Compound  System  Theory  Remark  Thermodynamically stable charge state with EF at the valence band maximum of amorphous InGaZnO₄ [e]  q(EF = E_CBM), a-InGaZnO₄ [e]
an O vacancy with 2 N in place of 2 O beside it near the interface of amorphous SiO2 on amorphous InGaZnO4 (model 2)  3.2 Å into the amorphous InGaZnO4 from interface 1  DFT (r2SCAN)  one site in one model; shallow levels aren't counted; a nearby site is lower; a lower state of another sort isn't counted; the defect moves or rebonds away from this site; includes a wider rearrangement of the stack  4  0.00